Simulation summary

At the PBEsol level, interstitial C in PtSi [Pnma] (remark: the crystal distorts easily, so it may depend on the cell; a host atom left its site as it relaxed; may depend on the cell's size) shows a relaxation volume (192-site supercell) of 12.1 Å³, a distance from the defect atom to the nearest Si atom of 1.80 Å and a Bader charge of the C defect atom of -2.18 e.

According to r2SCAN+rVV10, tetragonal (P42/nmc) HfO2 with Tb on 12.5% of the cation sites and compensating vacancies on 3.12% of the O sites (stress-free, one quasi-random Hf28Tb4O62 cell) (remark: the tetragonal cell is distorted, and is tetragonal only on average; the cell is held, and may deform if free) has an effective polar phonon frequency of 222 cm-1.

At the r2SCAN level, a Zn atom (neighbours O at 1.86, 1.90, 2.17 and 2.21 Å; nearest metal Zn at 2.75 Å; 2.64 Å from the defect) at an O vacancy holding one H (charge 0; as H on metal; the missing O was bonded to 1 In, 2 Ga and 1 Zn; nearest metals Ga at 1.8 Å, In at 2.5 Å, Ga at 2.6 Å, Zn at 2.6 Å and Zn at 3.3 Å) in a-InGaZnO4 at a low density of 5.53 g/cm³ (remark: not checked against measurements; a learned potential made the glass; it may ionize in a larger cell; the isotropic part lacks core polarization; this form is never the stable one in HSE06) shows an isotropic ⁶⁷Zn hyperfine coupling of 7.6 MHz, a principal ⁶⁷Zn hyperfine value (smallest in size) of -1.6 MHz, a principal ⁶⁷Zn hyperfine value (middle in size) of 7.2 MHz and a principal ⁶⁷Zn hyperfine value (largest in size) of 17.1 MHz.

At the CCSD(T)//ωB97X-D3(BJ) level, the gas-phase dissociation 1-C6H12 → CH3CH2CHCH2CHCH2 + H (parent molecule: 1-hexene) (remark: not checked against measurements) shows a bond dissociation energy at 0 K of 4.22 eV.

According to DLPNO-CCSD(T)/CBS//B3LYP-D4 plus ωB97M-V/SMD solvation, the aqueous reaction CH3C(O)OOH + H15FSi10 (SMILES F[Si]12[SiH2][SiH]3[SiH2][SiH]([SiH2][SiH]([SiH2]3)[SiH2]1)[SiH2]2) → CH3COOH + H15FOSi10 (SMILES F[Si]12O[SiH2][SiH]3[SiH2][SiH]([SiH2][SiH]([SiH2]3)[SiH2]1)[SiH2]2) (undissociated molecules at 1 mol/L in pure water, no explicit solvent) (remark: checked against only a few measurements) has a Gibbs energy of reaction at 25 °C of -506.5 kJ/mol.

According to HSE06-D3//r2SCAN+rVV10, CF4 adsorbed on amorphous SiO2 functionalized with Si-CH3 groups at 4.1 per nm² (coverage 0.69 × 10¹⁴ cm⁻², molecular state) (remark: not checked against measurements; one small patch, and a learned potential made the glass) has an adsorption energy (negative if bound) of -0.25 eV.

At the RPBE//rev-vdW-DF2 level, the reaction 3 MoBr4(g) + SiCl4(g) + 8 H2(g) → Mo3Si(s) + 12 HBr(g) + 4 HCl(g) (remark: this method missed its lab check, putting depositions too far uphill) shows an electronic reaction energy of 4.63 eV, a reaction free energy with each gas at 1 bar (200 °C) of 1.91 eV, a reaction free energy with each gas at 1 bar (300 °C) of 1.37 eV and a reaction free energy with each gas at 1 bar (400 °C) of 0.85 eV.

At the rev-vdW-DF2 level, SiCH3 adspecies on the Si termination of NbSi2(10-12) shows a net Bader charge on the adsorbate of -0.08 e, a work function change on adsorption (one adsorbate per 1.53 nm²) of -0.25 eV and a highest harmonic wavenumber of the adsorbate of 3024 cm-1.

At the ωB97M-V//r2SCAN+rVV10 level, the reaction Zn(C2H5)2* → Zn vacancy + Zn(C2H5)2(g) at a top Zn atom (originally bonded to 4 F and 1 O) on fluorinated wurtzite ZnO(10-10) with 11.9 F/nm² (periodic surface cell, 1.34 nm² in area) (remark: not checked against measurements; a state may be metastable; the surface is metastable, as it has a lower form) shows a desorption energy of the etch product of 1.29 eV.

According to r2SCAN+rVV10, a surface Si atom (bonded to 3 Si, and to C of the adsorbate; 0.3 Å below the adsorbate-free surface's top heavy atom; one of 4 alike) beside intact adsorbed thiophene on clean Si(100)-p(2×2) with buckled dimers (at a coverage of 0.85/nm²) has a shortest bond length Si-Si of 2.31 Å, a longest bond length Si-Si of 2.40 Å and a bond length Si-C (to the adsorbate) of 1.96 Å.

At the r2SCAN+rVV10 level, initially unpassivated ruthenium (10-10) surface with oxygen adsorbed to an areal density of 6.5 atoms/nm² (periodic surface cell, 0.92 nm² in area) (remark: r2SCAN+rVV10's magnetism here may be an artefact) shows a mean Bader charge before the modification (surface Ru bonded to 1 O of the added atoms) of -0.04 e, a mean Bader charge after the modification (surface Ru bonded to 1 O of the added atoms) of 0.28 e, a mean length of the intact back bonds to Ru before the modification (surface Ru bonded to 1 O of the added atoms) of 2.637 Å and a mean length of the intact back bonds to Ru after the modification (surface Ru bonded to 1 O of the added atoms) of 2.654 Å.

At the r2SCAN level, a Ga atom (neighbours O at 1.85, 1.87 and 1.91 Å; nearest metal Ga at 2.93 Å; 1.68 Å from the defect) with the most spin in its sphere at an O vacancy (charge +1; the missing O was bonded to 3 Ga; nearest metals Ga at 1.7 Å, Ga at 2.1 Å, Ga at 2.4 Å, Ga at 2.6 Å and Ga at 3.3 Å) in amorphous form of Ga2O3 (remark: not checked against measurements; a learned potential made the glass; this method's Ga and In couplings were 30 to 70% too small in two measured radicals; the isotropic part lacks core polarization; this form is never the stable one in HSE06) shows an isotropic ⁶⁹Ga hyperfine coupling of 2895 MHz, a principal ⁶⁹Ga hyperfine value (smallest in size) of 2815 MHz, a principal ⁶⁹Ga hyperfine value (middle in size) of 2818 MHz and a principal ⁶⁹Ga hyperfine value (largest in size) of 3053 MHz.